Q: What does r2SCAN+SOC give for Ni3VTe2Se2 (Cmm2)?
A: The Te orbital magnetic moment (spin quantization axis along c) is 0.003 Bohr magnetons, the m_L(V) with spins along the a direction is -0.029 Bohr magnetons and the m_L(Te) with spins along the a direction is 0.003 Bohr magnetons.